When ordered Ta0.5Nb0.5O2 [No. 31] (pressurized to 5 GPa) is calculated with MACE-MPA-0 (machine-learned potential), the volume is 12 Å³/atom.
We ran rVV10 on C5H4Cl2OS2 [No. 15] and found that its volume is 14 Å³/atom.
When MnRuBr6 [No. 12] is calculated with vdW-DF2, the magnetic moment is 0.8 μB/atom.
We ran hybrid DFT (HSE06) on Rb2Ag2SnSe4 [No. 21] and found that its density is 4.628 g/cm³, its mean distance to the nearest neighbour is 2.827 Å, its lattice constant a is 6.543 Å, its lattice constant b is 13.88 Å, its lattice constant c is 6.489 Å and its mean distance from the Sn site to its 4 nearest neighbours is 2.538 Å.
When RuNiCu5Al [Pmm2] is calculated with PBEsol+DMFT, the largest lasting moment of a d shell in the paramagnet is 0.306 μB, the largest instantaneous moment of a d shell is 1.467 μB and the mass enhancement of the quasiparticles is 1.374.
When Mo3Ir2Ni [No. 187] is calculated with vdW-DF-cx (remark: doubtful: it includes the strain energy of another functional's geometry), the formation energy is -0.1 eV/atom.
When Sc2PdSi2 [C2/m] is calculated with r²SCAN+rVV10 (remark: doubtful: the average over energy may be far from the value at the Fermi level itself, and can even change the other way), the density of states within about 0.2 eV of the Fermi level is 0.673 states/eV per atom.
When InGa2BP4 [No. 115] is calculated with DFT (PBEsol), the formation energy is -0.2 eV/atom.
We ran DFT (r2SCAN) on Ca2RuAu3O6 [No. 12] and found that its density of states within about 0.4 eV of the Fermi level is 0.254 states/eV per atom, its spin polarisation near the Fermi level is -11.71 % and its largest spin moment on one atom is 1.987 μB.
We ran B3PW91 on wurtzite zinc polonide and found that its calculated band gap is 0.7 eV.
We ran DFT (LDA) on carbon dioxide phase III (+2.4% strain along the [100] axis, no transverse cell relaxation) and found that its calculated band gap is 6.3 eV.
We ran mBEEF on RhPt5 [No. 65] and found that its calculated band gap is 0.0 eV.
We ran PET-OMAD-S (machine-learned potential) on HfRhSn [No. 62] and found that its shear modulus (Hill average) is 42.40 GPa, its Young's modulus (Hill average) is 114.6 GPa, its Poisson's ratio (Hill average) is 0.351, its longitudinal speed of sound in a polycrystal is 3.955 km/s, its transverse speed of sound in a polycrystal is 1.894 km/s and its elastic Debye temperature is 238.8 K.
We ran HSE06+D3(BJ) on C9H5N [No. 2] (pressurized to 0.5 GPa) (remark: doubtful: the cell isn't fully relaxed) and found that its calculated band gap is 3.9 eV.
When MnPtTe [R3m] (-0.5% uniaxial strain along [1-100]) is calculated with hybrid DFT (HSE06), the magnetic moment is 0.0 μB/atom.
When Nb2TaMo [Fm-3m] (on the lattice of Nb2WMo) is calculated with MS1, the calculated band gap is 0.0 eV.
We ran PBEsol0 on Fe7Pb7F34 [No. 12] (remark: not the ground state) and found that its largest spin moment on one atom is 4.219 μB.
We ran DFT (PBEsol) on Ce2CuAuO2S2 [No. 11] and found that its volume is 16 Å³/atom.
We ran DFT (r2SCAN) on Zr3Ta5N6 [No. 12] and found that its elastic Debye temperature is 457.1 K.
When K2CdSnI6 [No. 146] (+1% isotropic strain within the (0001) plane) is calculated with DFT (PBEsol), the hole mass (harmonic mean over directions) is 0.667 m_e, the energy relative to the unstrained cell is 0.573 meV/atom and the mean in-plane stress, positive in tension is 0.241 GPa.
We ran DFT (r2SCAN) on In7NAs3Bi3 [No. 160] and found that its density is 6.486 g/cm³, its mean distance to the nearest neighbour is 2.619 Å, its lattice constant a is 4.383 Å, its lattice constant c is 77.08 Å and its mean distance from the Bi site to its 4 nearest neighbours is 2.859 Å.
We ran PET-OMat-S (machine-learned potential) on Co4Pt3Mn2 [C2/m] (-3.6% biaxial strain in the (001) plane) and found that its volume is 13 Å³/atom.
We ran AM05 on CsLiHgTe2 [No. 119] and found that its bulk modulus is 21 GPa.
We ran GFN1-xTB (tight binding) on CuAu-ordered Ga2PAs [P-4m2] (+2% biaxial strain in the (001) plane) and found that its volume is 24 Å³/atom.